Within PBEsol on HSE06 geometries, a substitutional Ag impurity at the Ga site (Ag_Ga) in wurtzite GaN (space group No. 186) (charge 0, spin 1, about Cs symmetry, nucleus: Ga with 4 N at 1.92 to 1.96 Å, 3.86 Å from the atom with the most spin, mean of 2 alike) (remark: the isotropic part lacks core polarization) is found to have an A_iso(⁶⁹Ga) of -8.74 MHz and a dipolar hyperfine coupling T(⁶⁹Ga) (A∥ = A_iso + 2T) of 1.60 MHz.